bare Co(0001) surface, HfCl4 adsorbed on a full inhibitor layer of trimethoxy(propyl)silane (bound by Si(nPr)(OMe)3 → SiC6H15O3* + ½ H2; 1.4 per nm²), 1.47 nm² supercell by transition-state theory on r2SCAN+rVV10 (remark: not checked against measurements; the inhibitors move aside, over an unknown barrier; with estimated vibrations) → Arrhenius activation energy of molecular desorption (250 °C) 2.23 eV, log10 of the prefactor of molecular desorption in s⁻¹ (250 °C) 16.3, log10 of the rate constant of molecular desorption in s⁻¹ (150 °C) -10.3, log10 of the rate constant of molecular desorption in s⁻¹ (250 °C) -5.2, log10 of the rate constant of molecular desorption in s⁻¹ (350 °C) -1.7
amorphous HfO2 with 6.7 F per nm², tetrakis(ethylmethylamido)hafnium adsorbed, 1.19 nm² cell by transition-state theory on ωB97M-V//r2SCAN+rVV10 (remark: not checked against measurements; crowded by its periodic images; one patch of a glass that a learned potential made; the slab has a lower form) → Arrhenius activation energy of molecular desorption (250 °C) 2.85 eV, log10 of the rate constant of molecular desorption in s⁻¹ (150 °C) -10.5, log10 of the rate constant of molecular desorption in s⁻¹ (250 °C) -4.0, log10 of the rate constant of molecular desorption in s⁻¹ (350 °C) 0.4, log10 of the rate constant of molecular desorption in s⁻¹ (450 °C) 3.5
hydroxylated rutile SnO2(110) with terminal and bridging OH at 4.7 and 4.7 per nm² respectively, RuO4 adsorbed, 1.29 nm² supercell by transition-state theory on ωB97M-V//r2SCAN+rVV10 (remark: not checked against measurements; sensitive to the slab's thickness) → Arrhenius activation energy of molecular desorption (250 °C) 0.33 eV, log10 of the rate constant of molecular desorption in s⁻¹ (150 °C) 11.3, log10 of the rate constant of molecular desorption in s⁻¹ (250 °C) 12.1, log10 of the rate constant of molecular desorption in s⁻¹ (350 °C) 12.6, log10 of the rate constant of molecular desorption in s⁻¹ (450 °C) 12.9
bare Mo(110) surface, MoF6 adsorbed on a full inhibitor layer of butanal (bound by butanal → C4H7O* + ½ H2; 5.9 per nm²), 1.54 nm² supercell by transition-state theory on optB88-vdW//r2SCAN+rVV10 (remark: not checked against measurements; each molecule is taken to wait as the bound ion; the adsorbed precursor is ionized, so this holds only at about one per cell; with estimated vibrations) → Arrhenius activation energy of molecular desorption (400 °C) 1.42 eV, log10 of the rate constant of molecular desorption in s⁻¹ (250 °C) 1.6, log10 of the rate constant of molecular desorption in s⁻¹ (400 °C) 4.7, log10 of the rate constant of molecular desorption in s⁻¹ (550 °C) 6.6
bare W(110) surface, MoCl5 adsorbed on a full inhibitor layer of butanethiol (bound by BuSH → C4H9S* + ½ H2; 6.1 per nm²), 1.48 nm² supercell by transition-state theory on optB88-vdW//r2SCAN+rVV10 (remark: not checked against measurements; each molecule is taken to wait as the bound ion; the adsorbed precursor is ionized, so this holds only at about one per cell; with estimated vibrations) → Arrhenius activation energy of molecular desorption (400 °C) 1.36 eV, log10 of the rate constant of molecular desorption in s⁻¹ (250 °C) 3.7, log10 of the rate constant of molecular desorption in s⁻¹ (400 °C) 6.6, log10 of the rate constant of molecular desorption in s⁻¹ (550 °C) 8.5
amorphous SiO2 with 4.1 OH·nm⁻² following the surface reaction O-H* + Ru(cymene)(chd) → O-Ru(cymene)(chd·H)*, H2 adsorbed, 1.45 nm² supercell by transition-state theory on ωB97M-V//r2SCAN+rVV10 (remark: not checked against measurements; one patch of a glass that a learned potential made; the precursor's own reaction is doubtful; the slab has a lower form) → Arrhenius activation energy of molecular desorption (250 °C) 0.09 eV, log10 of the rate constant of molecular desorption in s⁻¹ (150 °C) 10.9, log10 of the rate constant of molecular desorption in s⁻¹ (250 °C) 11.2, log10 of the rate constant of molecular desorption in s⁻¹ (350 °C) 11.3, log10 of the rate constant of molecular desorption in s⁻¹ (450 °C) 11.4
a-Si3N4 with 4.3 NH2/nm² and 4.3 NH/nm², H2O adsorbed on a full inhibitor layer of butanoic acid (bound by nPrCOOH + NH2* → C4H7O2* + NH3; 4.3 per nm²), 1.16 nm² supercell by transition-state theory on optB88-vdW//r2SCAN+rVV10 (remark: r2SCAN+rVV10 missed its lab check on layers' densities and losses; one patch of a glass that a learned potential made; the slab has a lower form) → Arrhenius activation energy of molecular desorption (250 °C) 0.52 eV, log10 of the rate constant of molecular desorption in s⁻¹ (150 °C) 9.7, log10 of the rate constant of molecular desorption in s⁻¹ (250 °C) 10.9, log10 of the rate constant of molecular desorption in s⁻¹ (350 °C) 11.7, log10 of the rate constant of molecular desorption in s⁻¹ (450 °C) 12.3
amorphous Ta2O5 with 4.7 OH per nm², bis(cyclopentadienyl)dihydridomolybdenum adsorbed, 1.27 nm² cell by transition-state theory on ωB97M-V//r2SCAN+rVV10 (remark: not checked against measurements; one patch of a glass that a learned potential made; the slab has a lower form) → Arrhenius activation energy of molecular desorption (250 °C) 1.38 eV, log10 of the rate constant of molecular desorption in s⁻¹ (150 °C) 1.3, log10 of the rate constant of molecular desorption in s⁻¹ (250 °C) 4.5, log10 of the rate constant of molecular desorption in s⁻¹ (350 °C) 6.6, log10 of the rate constant of molecular desorption in s⁻¹ (450 °C) 8.1
bare Si-Co-Si-terminated CoSi2(111) surface, tricarbonyl(trimethylenemethane)ruthenium adsorbed, 1.10 nm² supercell by transition-state theory on r2SCAN+rVV10 (remark: not checked against measurements; a lower, reacted state exists; includes a rearrangement of the surface; the adsorbed molecule has a nearly broken bond) → Arrhenius activation energy of molecular desorption (250 °C) 3.10 eV, log10 of the prefactor of molecular desorption in s⁻¹ (250 °C) 20.3, log10 of the rate constant of molecular desorption in s⁻¹ (150 °C) -16.5, log10 of the rate constant of molecular desorption in s⁻¹ (250 °C) -9.5, log10 of the rate constant of molecular desorption in s⁻¹ (350 °C) -4.7, log10 of the rate constant of molecular desorption in s⁻¹ (450 °C) -1.3
OH/H-terminated Si0.5Ge0.5(100) (Si-OH and Ge-H on every dimer, alternating from side to side along the row), bis(ethylcyclopentadienyl)ruthenium adsorbed, 1.22 nm² supercell by transition-state theory on r2SCAN+rVV10 (remark: not checked against measurements; one random arrangement of the alloy) → Arrhenius activation energy of molecular desorption (250 °C) 0.88 eV, log10 of the prefactor of molecular desorption in s⁻¹ (250 °C) 17.5, log10 of the rate constant of molecular desorption in s⁻¹ (150 °C) 7.0, log10 of the rate constant of molecular desorption in s⁻¹ (250 °C) 9.0, log10 of the rate constant of molecular desorption in s⁻¹ (350 °C) 10.4, log10 of the rate constant of molecular desorption in s⁻¹ (450 °C) 11.3
bare Cu(100), tricarbonyl(trimethylenemethane)ruthenium adsorbed on a full inhibitor layer of (dimethylamino)trimethylsilane (bound by SiMe3(NMe2) → SiC5H14N* + ½ H2; 2.0 per nm²), less one molecule per cell,, 1.01 nm² cell by transition-state theory on optB88-vdW//r2SCAN+rVV10 (remark: not checked against measurements; with estimated vibrations) → Arrhenius activation energy of molecular desorption (250 °C) 0.89 eV, log10 of the rate constant of molecular desorption in s⁻¹ (150 °C) 7.2, log10 of the rate constant of molecular desorption in s⁻¹ (250 °C) 9.3, log10 of the rate constant of molecular desorption in s⁻¹ (350 °C) 10.7
amorphous Si2N2O surface model with NH2, OH and NH groups at respective areal densities of 1.7, 3.4 and 3.4 nm⁻², tricarbonyl(2,3-dimethylbutadiene)ruthenium adsorbed, 1.18 nm² supercell by transition-state theory on r2SCAN+rVV10 (remark: not checked against measurements; one patch of a glass that a learned potential made; the slab has a lower form) → Arrhenius activation energy of molecular desorption (250 °C) 0.73 eV, log10 of the prefactor of molecular desorption in s⁻¹ (250 °C) 18.7, log10 of the rate constant of molecular desorption in s⁻¹ (150 °C) 10.0, log10 of the rate constant of molecular desorption in s⁻¹ (250 °C) 11.7, log10 of the rate constant of molecular desorption in s⁻¹ (350 °C) 12.8